According to GGA-PBE, a neutral Co-on-Fe antisite in MoFeCo2P2 (P-62m) (36-atom cell) has an average displacement of first-nearest-neighbor atoms away from the defect site of -0.003 Å and a max. displacement of host atoms of 0.017 Å. According to GGA-PBEsol, a neutral vacancy on the Sn sublattice (V_Sn) in stannite-type Cu2CoSnS4 (32-atom cell) has an average displacement of first-nearest-neighbor atoms away from the defect site of 0.017 Å and a max. displacement of host atoms of 0.085 Å. According to GGA-PBE, a neutral vacancy on the Ge sublattice (V_Ge) in MgGeTi2O6 (R3) (40-atom cell) has an average displacement of first-nearest-neighbor atoms away from the defect site of 0.079 Å and a max. displacement of host atoms of 0.375 Å. At the GGA-PBEsol level, a neutral vacancy on the Al sublattice (V_Al) in CoAgAl2 (P4/mmm) (32-atom cell) shows an average displacement of first-nearest-neighbor atoms away from the defect site of 0.052 Å and a max. displacement of host atoms of 0.136 Å. At the GGA-PBE level, a neutral vacancy on the Si sublattice (V_Si) (site 3 of 3) in ZrSi5C6 (R3) (24-atom cell) shows an average displacement of first-nearest-neighbor atoms away from the defect site of 0.113 Å and a max. displacement of host atoms of 0.156 Å. According to GGA-PBEsol, a neutral Fe vacancy in YScFe4 (F-43m) (24-atom cell) has an average displacement of first-nearest-neighbor atoms away from the defect site of 0.074 Å and a max. displacement of host atoms of 0.134 Å. According to GGA-PBEsol, a neutral Cs vacancy in Cs2AgInCl6 double perovskite (Fm-3m) (30-atom cell) has an average displacement of first-nearest-neighbor atoms away from the defect site of 0.064 Å and a max. displacement of host atoms of 0.105 Å. According to GGA-PBEsol, a neutral vacancy on the P sublattice (V_P) (site 1 of 5) in In4GaP5 (Cm) (30-atom cell) has an average displacement of first-nearest-neighbor atoms away from the defect site of -0.309 Å and a max. displacement of host atoms of 0.342 Å. According to GGA-PBEsol, a neutral vacancy on the O sublattice (V_O) (site 1 of 2) in SrMnO3 (I4/mcm) (40-atom cell) has an average displacement of first-nearest-neighbor atoms away from the defect site of 0.038 Å and a max. displacement of host atoms of 0.172 Å. At the GGA-PBE level, a neutral O vacancy (site 4 of 4) in Ca3ZnCu2O6 (P2/m) (24-atom cell) shows an average displacement of first-nearest-neighbor atoms away from the defect site of -0.128 Å and a max. displacement of host atoms of 0.186 Å. According to GGA-PBEsol, neutral antisite In on the Ga sublattice (In_Ga) (next to 4 As) in InGa2NAs2 (P3m1) (24-atom cell) has an average displacement of first-nearest-neighbor atoms away from the defect site of 0.120 Å and a max. displacement of host atoms of 0.174 Å. According to GGA-PBEsol, neutral antisite Mo on the W sublattice (Mo_W) (site 1 of 3) in W3MoO12 (P4mm) (32-atom cell) has an average displacement of first-nearest-neighbor atoms away from the defect site of -0.009 Å and a max. displacement of host atoms of 0.015 Å. At the r2SCAN+D3(BJ) level, neutral antisite Se on the S sublattice (Se_S) in W2SSe3 (P-6m2) (36-atom cell) shows an average displacement of first-nearest-neighbor atoms away from the defect site of 0.044 Å and a max. displacement of host atoms of 0.050 Å. According to GGA-PBEsol, neutral antisite Ge on the Sn sublattice (Ge_Sn) (site 1 of 3) in Sn3Ge7 (Cm) (30-atom cell) has an average displacement of first-nearest-neighbor atoms away from the defect site of -0.139 Å and a max. displacement of host atoms of 0.182 Å. At the rev-vdW-DF2 level, a neutral vacancy on the Se sublattice (V_Se) (site 1 of 5) in W4Se5Te3 (Pm) (24-atom cell) shows an average displacement of first-nearest-neighbor atoms away from the defect site of -0.096 Å and a max. displacement of host atoms of 0.127 Å. According to GGA-PBEsol, neutral antisite Mg on the Zn sublattice (Mg_Zn) in MgZnSi2N4 (P21) (32-atom cell) has an average displacement of first-nearest-neighbor atoms away from the defect site of 0.023 Å and a max. displacement of host atoms of 0.045 Å.